Computed values

Mg2Cu3Si-type Co$_{3}$GeMn$_{2}$ (-1.5% biaxial strain in the (11-20) plane, other dimensions held) was studied in PET-OMat-S (machine-learned potential), where its strain energy equals 5.309 meV per atom and its mean in-plane stress (negative in compression) equals -4.673 GPa. Co$_{5}$Ge$_{2}$Ni$_{2}$Si$_{2}$ (P3m1) (+2% uniaxial strain along [11-20]) was studied in MACE-MPA-0 (machine-learned potential), where its strain energy equals 2.455 meV per atom and its longitudinal stress in uniaxial tension (+) or compression (−) equals 3.391 GPa. Within SevenNet-l3i5 (machine-learned potential), LaCuO3 (R-3c) (-3% uniaxial strain along [0001], other dimensions held) is found to have a strain energy of 8.404 meV per atom and a longitudinal stress in uniaxial tension (+) or compression (−) of -7.837 GPa. Within PET-OMat-S (machine-learned potential), Cu10AlIn (P-62m) (+2% biaxial strain in the (0001) plane, other dimensions held) is found to have a strain energy of 8.917 meV per atom and a mean in-plane stress (negative in compression) of 5.267 GPa. rhombohedral perovskite potassium niobium oxide (+0.75% shear strain between [11-20] and [1-100]) was studied in DFT-PBEsol, where its strain energy equals 0.160 meV per atom and its stress in shear equals 0.523 GPa. AlB2-type yttrium disilicide (+2.25% shear strain between [1-100] and [11-20]) was studied in DFT-PBEsol (remark: doubtful: the k-mesh, or the interpolation on it, may be too coarse), where its strain energy equals -0.944 meV per atom and its stress in shear equals -0.429 GPa. Al$_{2}$NbO$_{8}$Ta (Cm) (-2% biaxial strain in the (100) plane) was studied in DFT-PBEsol, where its strain energy equals 10.64 meV per atom and its mean in-plane stress (negative in compression) equals -7.065 GPa. MnP-type nickel monosilicide (+3.6% shear strain between [001] and [100]) was studied in PET-OMAD-S (machine-learned potential), where its strain energy equals 5.992 meV per atom and its stress in shear equals 4.524 GPa. ScTe2 (Immm) (+1.5% uniaxial strain along [010]) was studied in DFT-PBEsol (remark: doubtful), where its strain energy equals 2.199 meV per atom. Within SevenNet-0 (machine-learned potential), La$_{2}$LuO$_{9}$Y$_{3}$ (P3m1) (-3.6% uniaxial strain along [0001], other dimensions held) is found to have a strain energy of 9.462 meV per atom and a longitudinal stress in uniaxial tension (+) or compression (−) of -5.842 GPa. Co$_{2}$Ga$_{3}$Ni (P4/mmm) (-1.5% biaxial strain in the (001) plane) was studied in MACE-MPA-0 (machine-learned potential) (remark: doubtful: it relaxed to a cell whose proportions differ from the given one's by over 8%), where its strain energy equals 2.425 meV per atom and its mean in-plane stress (negative in compression) equals -1.996 GPa. Ba$_{2}$S$_{2}$Te$_{2}$Zr (I4/mmm) (+3% uniaxial strain along [001]) was studied in mBEEF, where its strain energy equals 4.332 meV per atom and its longitudinal stress in uniaxial tension (+) or compression (−) equals 1.439 GPa. Ba$_{2}$O$_{6}$ScTa (P4/mmm) (-0.5% uniaxial strain along [001]) was studied in DFT-PBEsol, where its strain energy equals 0.312 meV per atom and its longitudinal stress in uniaxial tension (+) or compression (−) equals -1.244 GPa. cubic tin monotelluride (-1.6% uniaxial strain along [001]) was studied in OFR2, where its strain energy equals 3.172 meV per atom and its longitudinal stress in uniaxial tension (+) or compression (−) equals -2.229 GPa. CuAlTe2 (I-42d) (+1.6% uniaxial strain along [100]) was studied in PET-OMat-S (machine-learned potential), where its strain energy equals 0.822 meV per atom and its longitudinal stress in uniaxial tension (+) or compression (−) equals 0.606 GPa. Within GFN1-xTB (tight binding), Ir$_{7}$Sn (Fm$\bar{3}$m) (+2.4% uniaxial strain along [110], other dimensions held) is found to have a strain energy of 10.88 meV per atom and a longitudinal stress in uniaxial tension (+) or compression (−) of 8.672 GPa. Within PET-OMat-S (machine-learned potential), Ru$_{4}$Sc$_{3}$V (R$\bar{3}$m) (-1.5% biaxial strain in the (0001) plane) is found to have a strain energy of 4.761 meV per atom and a mean in-plane stress (negative in compression) of -3.274 GPa. Hf$_{2}$MoO$_{10}$W (Pm) (+0.5% biaxial strain in the (001) plane) was studied in MACE-MPA-0 (machine-learned potential), where its strain energy equals 0.654 meV per atom and its mean in-plane stress (negative in compression) equals 1.530 GPa. Ga4Al3P6As (R3m) (-1% biaxial strain in the (10-10) plane) was studied in PET-OMAD-S (machine-learned potential), where its strain energy equals 2.029 meV per atom and its mean in-plane stress (negative in compression) equals -1.585 GPa. TiPd3 (Pmmn) (+3% biaxial strain in the (001) plane) was studied in DFT-r2SCAN, where its strain energy equals 22.39 meV per atom and its mean in-plane stress (negative in compression) equals 7.746 GPa. Within DFT-r2SCAN, Ga$_{6}$NP$_{5}$ (P3m1) (+1% biaxial strain in the (0001) plane) is found to have a strain energy of 2.388 meV per atom and a mean in-plane stress (negative in compression) of 2.149 GPa. Within r²SCAN+D3(BJ), ClSV (C2/m) (-0.8% uniaxial strain along [010]) is found to have a strain energy of 0.728 meV per atom and a longitudinal stress in uniaxial tension (+) or compression (−) of -1.323 GPa. Cs$_{2}$F$_{6}$Tc (P$\bar{3}$m1) (+2.25% shear strain between [1-100] and [0001]) was studied in MACE-MPA-0 (machine-learned potential), where its strain energy equals 0.200 meV per atom and its stress in shear equals 0.139 GPa. Ca$_{6}$Si$_{5}$SnSr$_{6}$ (P$\bar{6}$) (+0.75% biaxial strain in the (0001) plane) was studied in vdW-DF3-opt2, where its strain energy equals 0.776 meV per atom and its mean in-plane stress (negative in compression) equals 0.552 GPa. AsCs$_{2}$F$_{6}$Rb (Fm$\bar{3}$m) (+2.4% biaxial strain in the (110) plane) was studied in DFT-PBEsol, where its strain energy equals 2.712 meV per atom and its mean in-plane stress (negative in compression) equals 0.812 GPa. Sc2In3AlN6 (P3m1) (+2.4% biaxial strain in the (0001) plane) was studied in DFT-r2SCAN, where its strain energy equals 18.13 meV per atom and its mean in-plane stress (negative in compression) equals 10.40 GPa. Within SevenNet-l3i5 (machine-learned potential), MoSi$_{4}$Ta$_{2}$Ti (Pmm2) (-0.5% uniaxial strain along [010]) is found to have a strain energy of 0.177 meV per atom and a longitudinal stress in uniaxial tension (+) or compression (−) of -0.712 GPa. Within PET-OMAD-S+D3(BJ) (machine-learned potential), scheelite-type lutetium orthovanadate (I4$_{1}$/a) (+0.8% biaxial strain in the (001) plane) is found to have a strain energy of 1.030 meV per atom and a mean in-plane stress (negative in compression) of 1.741 GPa. SnIn2GeP4 (Fmm2) (+3% biaxial strain in the (001) plane, other dimensions held) was studied in PET-OMAD-S (machine-learned potential), where its strain energy equals 19.32 meV per atom and its mean in-plane stress (negative in compression) equals 4.042 GPa. Within r²SCAN+D3(BJ), As2Se3 (C2/m) (-2% uniaxial strain along [010]) is found to have a strain energy of 2.953 meV per atom and a longitudinal stress in uniaxial tension (+) or compression (−) of -1.970 GPa. Within DFT-PBEsol, CaAuGa6 (P4/mmm) (+3% biaxial strain in the (001) plane, other dimensions held) is found to have a strain energy of 13.79 meV per atom and a mean in-plane stress (negative in compression) of 3.535 GPa. Within MS2, SbGaO2Se (P4mm) (+1.5% biaxial strain in the (001) plane) (remark: doubtful: the pseudopotential, basis or grid may have caused an error) is found to have a strain energy of 3.270 meV per atom and a mean in-plane stress (negative in compression) of 2.977 GPa.